Simulation summary

kesterite-type CZTSe was studied in Boltzmann equation in r2SCAN, where its r2SCAN BTE coherent share of κ_lat at room temperature equals 1.88 % and its r2SCAN average phonon linewidth-to-frequency ratio at room temperature equals 2.6 %.

Within r2SCAN+rVV10, a (110)-oriented orthorhombic Ga5As3S3 surface (space group Pmm2) is found to have a surface formation energy of 0.81 J/m^2.